With r2SCAN meta-GGA, we obtain for carbon diffusion along the CSL heterointerface of Cu(111) and β-phase Si$_3$N$_4$(0001) (near-coincidence 9:1 cell, rotated through 0°, Si$_3$N$_4$ layer under -0.3% and -0.3% in-plane strain) (remark: this method missed its lab check; an idealized interface) an energy penalty for substitutional occupancy by C relative to its most stable state there of 0.65 eV and a relative energy of interstitial C, referenced to the most stable C state there of 0.00 eV.
With rev-vdW-DF2, we obtain for C migration in bulk Mo (remark: the same calculation in r2SCAN missed its lab check) an energy penalty for substitutional occupancy by C relative to its most stable state there of 1.22 eV and a relative energy of interstitial C, referenced to the most stable C state there of 0.00 eV.